Computed values

| formula | symmetry | system | method | remark | result |
|---|---|---|---|---|---|
| YPdAs | P6_3mc, no. 186 | - | r²SCAN | - | lattice constant a 4.307 Å; lattice constant c 7.451 Å; density 7.497 g/cm³; mean distance to the nearest neighbour 2.675 Å; shortest distance between two atoms 2.510 Å |
| TiVS3 | P2_1/m, no. 11 | (100) face, 11.4 Å slab | BEEF-vdW | doubtful: it includes the strain energy of another functional's geometry | surface energy 0.78 J/m2 |
| rock-salt CaO | Fm-3m, no. 225 | Re_Ca defect, 1 of 16 replaced | PBEsol | doubtful: differences from other cells or methods may come from unequal k-meshes, smearings or other settings | largest spin moment on one atom 0.661 μB |
| Ba2LuIrO6 | Fm-3m | - | HSE06 | - | largest spin moment on one atom 1.236 μB |
| YScCTe | P6_3mc, no. 186 | (11-20) face, 5.5 Å slab | PET-OMAD-S (machine-learned potential) | - | surface energy 1.24 J/m2 |
| Y2ScZr3N6 | C2/m, no. 12 | (010) face, 14.7 Å slab | r²SCAN | - | mean distance to the nearest neighbour 2.236 Å; distance between the film's outermost nuclei 13.41 Å; shortest distance between two atoms 2.123 Å |
| AlBN2 | P-4m2, no. 115 | - | TASK | - | calculated smallest direct gap 4.257 eV |
| RhPtCu6 | P4/mmm | - | r²SCAN | - | lattice constant a 3.667 Å; lattice constant c 7.326 Å |
| VNi3 | Pmmn, no. 59 | (100) face, 6.1 Å slab | HSE06 | - | density of states within about 0.2 eV of the Fermi level 0.312 states/eV per atom |
| CsHgAlF6 | P312, no. 149 | neutral V_F defect, 27-atom supercell, elemental reference states | r²SCAN+D3(BJ)-ATM | - | formation energy 3.84 eV |
| BaMgB2O5 | C2, no. 5 | La_Ba defect, 1 of 6 replaced | PET-OMat-S (machine-learned potential) | - | substitution energy -0.68 eV |
| ordered Hf0.5Zr2.5Cu5 | I4/mmm, no. 139 | - | SOGGA | doubtful: it includes the strain energy of another functional's geometry | formation energy -0.12 eV/atom |
| HfTi4C2N3 | C2/m, no. 12 | (001) face, 19.3 Å slab | PBEsol | - | density of states within about 0.2 eV of the Fermi level 0.324 states/eV per atom |
| ZrNbN | P4/nmm, no. 129 | (100) face, 6.6 Å slab | HSE06 | - | work function 3.10 eV |
| In4SiS4 | Cc | I substituting for S (site 3 of 4), 1 in 16 | PBEsol | - | calculated widest gap near the Fermi level 0.454 eV; calculated gap between filled and empty levels 0.000 eV |
| HfPdAgAl | F-43m, no. 216 | (110) face, 6.8 Å slab | optB86b-vdW | doubtful: it includes the strain energy of another functional's geometry | surface energy 1.67 J/m2 |